bare tungsten(110), NH3 adsorbed on a full inhibitor layer of butanethiol (bound by BuSH → C4H9* + S* + ½ H2; 2.7 per nm²), 1.48 nm² cell, gas at 10 Pa / transition-state theory on r²SCAN+rVV10 (remark: this method missed its lab check on layers' densities and losses; includes a rearrangement of the surface) / log10 θ_mol,eq (fractional, non-reactive) at 250 °C: -10.0
amorphous SiO₂ with 4.1 OH per 100 Å² of surface, tetrakis(tert-butoxo)hafnium adsorbed on a full inhibitor layer of (dimethylamino)trimethylsilane (bound by SiMe3(NMe2) + H* → SiC3H9* + C2H7N; 2.8 per nm²), less one molecule per cell,, 1.45 nm² cell, gas at 10 Pa / transition-state theory on optB88-vdW//r²SCAN+rVV10 (remark: not checked against measurements; one patch of a glass that a learned potential made; the slab has a lower form; with estimated vibrations) / log10 θ_mol,eq (fractional, non-reactive) at 250 °C: -4.6
amorphous Al₂O₃ with 7.2 OH per 100 Å² of surface, MoO2Cl2 adsorbed on a full inhibitor layer of bis(dimethylamino)dimethylsilane (bound by SiMe2(NMe2)2 + H* → SiC4H12N* + C2H7N; 1.8 per nm²), less one molecule per cell,, 1.11 nm² cell, gas at 10 Pa / transition-state theory on r²SCAN+rVV10 (remark: not checked against measurements; one patch of a glass that a learned potential made; the slab has a lower form; with estimated vibrations) / log10 θ_mol,eq (fractional, non-reactive) at 400 °C: -2.9
amorphous TiO₂ with 4.1 OH per 100 Å² of surface, TiCl4 adsorbed on a full inhibitor layer of bis(dimethylamino)dimethylsilane (bound by SiMe2(NMe2)2 + H* → SiC4H12N* + C2H7N; 2.0 per nm²), less one molecule per cell,, 1.46 nm² cell, gas at 10 Pa / transition-state theory on HSE06-D3(BJ)//r²SCAN+rVV10 (remark: not checked against measurements; one patch of a glass that a learned potential made; with estimated vibrations) / log10 θ_mol,eq (fractional, non-reactive) at 250 °C: -1.0
bare copper(111), FC6H4NH2 adsorbed, 0.88 nm² cell, gas at 10 Pa / transition-state theory on rev-vdW-DF2//r²SCAN+rVV10 (remark: this method missed its lab check on desorption) / log10 θ_mol,eq (fractional, non-reactive) at 250 °C: -5.7
hydroxylated m-ZrO₂(-111), bridging OH coverage 4.5 nm⁻², MoCl5 adsorbed on a full inhibitor layer of acetic acid (bound by AcOH + OH* → C2H3O2* + H2O; 4.5 per nm²), less one molecule per cell,, 1.33 nm² cell, gas at 10 Pa / transition-state theory on r²SCAN+rVV10 (remark: not checked against measurements; with estimated vibrations) / log10 θ_mol,eq (fractional, non-reactive) at 400 °C: -7.2
bare ruthenium(0001), tetrakis(ethylmethylamido)hafnium adsorbed, 1.01 nm² cell, gas at 10 Pa / transition-state theory on optB88-vdW//r²SCAN+rVV10 (remark: not checked against measurements; crowded by its periodic images) / log10 θ_mol,eq (fractional, non-reactive) at 250 °C: 0.0
disordered RuO₂/Ru(0001) with 3.8 OH nm⁻², a stand-in for ruthenium's native oxide, MoCl5 adsorbed on a full inhibitor layer of (dimethylamino)trimethylsilane (bound by SiMe3(NMe2) + H* → SiC3H9* + C2H7N; 2.5 per nm²), 1.57 nm² cell, gas at 10 Pa / transition-state theory on r²SCAN+rVV10 (remark: not checked against measurements; one patch of a glass that a learned potential made; with estimated vibrations) / log10 θ_mol,eq (fractional, non-reactive) at 400 °C: -8.5
amorphous HfO₂ with 6.7 OH per 100 Å² of surface, methoxo(methyl)bis(methylcyclopentadienyl)hafnium adsorbed on a full inhibitor layer of butanethiol (bound by BuSH + OH* → C4H9S* + H2O; 3.3 per nm²), 1.19 nm² cell, gas at 10 Pa / transition-state theory on ωB97M-V//r²SCAN+rVV10 (remark: not checked against measurements; one patch of a glass that a learned potential made; with estimated vibrations) / log10 θ_mol,eq (fractional, non-reactive) at 250 °C: -3.7
bare Mo(110), dicarbonyl(methylcyclopentadienyl)(nitrosyl)molybdenum adsorbed on a full inhibitor layer of bis(dimethylamino)dimethylsilane (bound by SiMe2(NMe2)2 → SiC6H17N2* + ½ H2; 2.0 per nm²), 1.54 nm² cell, gas at 10 Pa / transition-state theory on rev-vdW-DF2//r²SCAN+rVV10 (remark: not checked against measurements; with estimated vibrations) / log10 θ_mol,eq (fractional, non-reactive) at 250 °C: -9.0
amorphous Si₃N₄ with 4.3 NH₂ and 4.3 NH per 100 Å² of surface, benzenethiol adsorbed, 1.16 nm² cell, gas at 10 Pa / transition-state theory on rev-vdW-DF2//r²SCAN+rVV10 (remark: not checked against measurements; one patch of a glass that a learned potential made; the slab has a lower form) / log10 θ_mol,eq (fractional, non-reactive) at 250 °C: -6.7
AlN(0001) slab in which three of every four top aluminum atoms carry NH₂ and the fourth carries NH₃, (dimethylamino)trimethylsilane adsorbed, 1.00 nm² cell, gas at 10 Pa / transition-state theory on r²SCAN+rVV10 (remark: not checked against measurements; the polar slab has an unscreened field) / log10 θ_mol,eq (fractional, non-reactive) at 250 °C: -8.1
bare TiN(100), tricarbonyl(trimethylenemethane)ruthenium adsorbed on a full inhibitor layer of acetic acid (bound by AcOH → C2H3O2* + ½ H2; 5.6 per nm²), less one molecule per cell,, 1.78 nm² cell, gas at 10 Pa / transition-state theory on optB88-vdW//r²SCAN+rVV10 (remark: not checked against measurements; with estimated vibrations) / log10 θ_mol,eq (fractional, non-reactive) at 250 °C: -2.4
native copper oxide modeled as Cu₂O(100) with 5.6 bridging OH nm⁻², MoOF4 adsorbed, 1.43 nm² cell, gas at 10 Pa / transition-state theory on r²SCAN+rVV10 (remark: not checked against measurements; an electron probably moves on adsorption) / log10 θ_mol,eq (fractional, non-reactive) at 250 °C: 0.0
amorphous MoO3 with 4.1 OH per nm² (a model of molybdenum's native oxide), bis(dimethylamino)dimethylsilane adsorbed, 1.46 nm² cell, gas at 10 Pa / transition-state theory on r²SCAN+rVV10 (remark: not checked against measurements; an electron probably moves on adsorption; one patch of a glass that a learned potential made; the adsorbed molecule is an ion) / log10 θ_mol,eq (fractional, non-reactive) at 250 °C: -4.2
Si(100)-(2×1):H with one H per dimer atom, bis(ethylcyclopentadienyl)ruthenium adsorbed on a full inhibitor layer of butylphosphonic acid (bound by BuPO3H2 + H* → PC4H10O3* + H2; 5.1 per nm²), less one molecule per cell,, 1.18 nm² cell, gas at 10 Pa / transition-state theory on r²SCAN+rVV10 (remark: not checked against measurements; with estimated vibrations) / log10 θ_mol,eq (fractional, non-reactive) at 250 °C: -7.8